DFT results

methylated amorphous SiO2 (a model of SiOCH), with 2.8 Si-CH3 and 1.4 OH per nm², reaction O-H* + Si(nPr)Cl3 → O-Si(nPr)Cl2* + HCl (Si(nPr)Cl3 = trichloro(propyl)silane), 1.45 nm² cell, gas at 10 Pa by transition-state theory on HSE06-D3(BJ)//r²SCAN+rVV10 (remark: r2SCAN+rVV10 missed its lab check on sticking probabilities; one patch of a glass that a learned potential made; the slab may have a lower form) -> Arrhenius activation energy of the reaction from the adsorbed state at 250 °C 1.13 eV, log10 of the surface reaction rate constant relative to the adsorbed state, k in s⁻¹, T = 250 °C 0.2, log10(k_−1/s⁻¹) for the reverse step at 250 °C -2.2, log10 of the fraction of impinging molecules that react at 250 °C -10.5
amorphous Si3N4 with 4.3 NH2 and 4.3 NH per nm², reaction imidazole → N2C3H3* + H* (by N-H scission, opening one of the surface's Si-N bonds), 1.16 nm² cell, gas at 10 Pa by transition-state theory on HSE06-D3(BJ)//r²SCAN+rVV10 (remark: r2SCAN+rVV10 missed its lab check on sticking probabilities; its edge-sharing tetrahedra may be unusually reactive; one patch of a glass that a learned potential made; the slab has a lower form) -> Arrhenius activation energy of the reaction from the adsorbed state at 250 °C 1.04 eV, log10 of the surface reaction rate constant relative to the adsorbed state, k in s⁻¹, T = 250 °C 2.4, log10(k_−1/s⁻¹) for the reverse step at 250 °C 4.9, log10 of forward reaction events per site per second at 250 °C, disregarding the reverse reaction -1.5
clean ruthenium (0001) surface, reaction Hf(NO3)4 → HfN4O12* (with its ring open) at a full inhibitor layer of aniline (bound by aniline → C6H6N* + ½ H2; 1.9 per nm²), 1.57 nm² supercell, gas pressure 10 Pa by transition-state theory on r²SCAN+rVV10 (remark: not checked against measurements; from a constrained structure, not a true saddle; with estimated vibrations) -> Arrhenius activation energy of the reaction from the adsorbed state at 250 °C 0.05 eV, log10 of the prefactor of the reaction from the adsorbed state in s⁻¹ at 250 °C 13.1, log10 of the surface reaction rate constant relative to the adsorbed state, k in s⁻¹, T = 250 °C 12.7, log10(k_−1/s⁻¹) for the reverse step at 250 °C -1.1, log10 of the fraction of impinging molecules that react at 250 °C 0.0
bare W(110), reaction Hf(OiPr)4 → Hf(OiPr)3* + OiPr* (Hf(OiPr)4 = tetraisopropoxohafnium) at a full inhibitor layer of acetylacetone (enol) (bound by Hacac → C5H7O2* + ½ H2; 2.7 per nm²), less one molecule per cell,, 1.48 nm² cell, gas at 10 Pa by transition-state theory on rev-vdW-DF2//r²SCAN+rVV10 (remark: not checked against measurements; a higher saddle may lie on the way; from a constrained structure, not a true saddle; with estimated vibrations) -> Arrhenius activation energy of the reaction from the adsorbed state at 250 °C 0.21 eV, log10 of the surface reaction rate constant relative to the adsorbed state, k in s⁻¹, T = 250 °C 11.0, log10(k_−1/s⁻¹) for the reverse step at 250 °C 10.5, log10 of forward reaction events per site per second at 250 °C, disregarding the reverse reaction 2.0
clean copper (111) surface, reaction Ru(EtCp)2 → C14H17Ru* + H* (by C-H scission; Ru(EtCp)2 = bis(ethylcyclopentadienyl)ruthenium) at a full inhibitor layer of methanethiol (bound by MeSH → CH3S* + ½ H2; 6.1 per nm²), 1.48 nm² supercell, gas pressure 10 Pa by transition-state theory on r²SCAN+rVV10 (remark: not checked against measurements; an unconfirmed saddle; with estimated vibrations) -> Arrhenius activation energy of the reaction from the adsorbed state at 250 °C 2.07 eV, log10 of the prefactor of the reaction from the adsorbed state in s⁻¹ at 250 °C 13.9, log10 of the surface reaction rate constant relative to the adsorbed state, k in s⁻¹, T = 250 °C -6.1, log10 of the fraction of impinging molecules that react at 250 °C -18.1
amorphous Al2O3 with 7.2 OH per nm², reaction O-H* + Mo(MeCp)(CO)2(NO) → O-Mo(CO)2(NO)* + MeCpH (Mo(MeCp)(CO)2(NO) = dicarbonyl(methylcyclopentadienyl)(nitrosyl)molybdenum), 1.11 nm² cell, gas at 10 Pa by transition-state theory on optB88-vdW//r²SCAN+rVV10 (remark: r2SCAN+rVV10 missed its lab check on sticking probabilities; a higher saddle may lie on the way; crowded by its periodic images; one patch of a glass that a learned potential made; the slab has a lower form; with estimated vibrations) -> Arrhenius activation energy of the reaction from the adsorbed state at 250 °C 1.11 eV, log10 of the surface reaction rate constant relative to the adsorbed state, k in s⁻¹, T = 250 °C 1.7, log10(k_−1/s⁻¹) for the reverse step at 250 °C 10.0, log10 of the fraction of impinging molecules that react at 250 °C -6.7
a-HfO2 with a surface OH coverage of 6.7 per nm², reaction C5H13O3Si* + H2O → C5H14O3Si + OH* at a full inhibitor layer of trimethoxy(propyl)silane (bound by Si(nPr)(OMe)3 + H* → SiC5H13O2* + CH4O; 2.5 per nm²), 1.19 nm² supercell, gas pressure 10 Pa by transition-state theory on rev-vdW-DF2//r²SCAN+rVV10 (remark: r2SCAN+rVV10 missed its lab check on layers' densities and losses; one patch of a glass that a learned potential made) -> Arrhenius activation energy of the reaction from the adsorbed state at 250 °C 0.70 eV, log10 of the surface reaction rate constant relative to the adsorbed state, k in s⁻¹, T = 250 °C 5.1, log10(k_−1/s⁻¹) for the reverse step at 250 °C 9.6, log10 of the fraction of impinging molecules that react at 250 °C -6.7
pristine TiN(100), reaction SiMe2Cl2 → SiMe2Cl* + Cl* (SiMe2Cl2 = dichlorodimethylsilane), 1.16 nm² supercell, gas pressure 10 Pa by transition-state theory on rev-vdW-DF2//r²SCAN+rVV10 (remark: this method missed its lab check on sticking probabilities; a lower path may exist) -> Arrhenius activation energy of the reaction from the adsorbed state at 250 °C 0.20 eV, log10 of the surface reaction rate constant relative to the adsorbed state, k in s⁻¹, T = 250 °C 10.9, log10(k_−1/s⁻¹) for the reverse step at 250 °C 9.4, log10 of forward reaction events per site per second at 250 °C, disregarding the reverse reaction 4.3